DFT results

monoclinic Pb2Cd2S3Te in Pm by HSE06 -> unit cell dimension a 7.429 Å, unit-cell edge length b 4.313 Å, c-axis lattice parameter 7.644 Å, ρ 5.858 g/cm3, average distance from each atom to its closest neighbor 2.624 Å, angle between the a and c axes of the conventional cell 92.91 °
cubic strontium calcium gold antimonide (SrCaAuSb) in F-43m, fixed SrCaAuBi cell by PBE0 -> computed energy gap 1.2 eV
rhombohedral Hg3ZnS3Te in R3m by PET-MAD-S 1.6 (machine-learned potential) -> cell volume per atom 26 Å³ per atom
trigonal intermetallic BaLaZn3In in P3m1 by PBEsol -> cell volume per atom 26 Å³ per atom
rhombohedral cadmium titanium bromide (CdTiBr6) in R-3 by BEEF-vdW -> effective mass of electrons 1.16 m₀
orthorhombic cadmium vanadium oxide (CdV2O6) in Amm2, fixed ZnV2O6 cell by B3LYP -> computed min. direct gap 3.684 eV
rhombohedral Cu2TeI6 in R-3 by r²SCAN+D4 -> cell volume per atom 36 Å³ per atom
monoclinic BeCdGeS2O2 in C2 by r2SCAN -> average bond length from O to its 2 closest atoms 1.685 Å, average bond length from S to its 2 closest atoms 2.167 Å